Simulation summary

According to r2SCAN ΔSCF on r2SCAN+rVV10 geometries, an F atom (bonded to Mo, and to 2 Hf of the surface) of intact adsorbed MoF6 on clean monoclinic HfO2(001) surface (adsorbate coverage of 0.95 per nm²) (remark: its lab check passed, but had no case like this; the surface is metastable, as it has a lower form; partly dissociated, with a bond stretched by over 18%; at best metastable, as a reacted form is lower; a bond of the surface opens) has a F 1s BE (vs. E_vac of the adsorbate-free surface, one-point calibration to experiment) of 691.03 eV.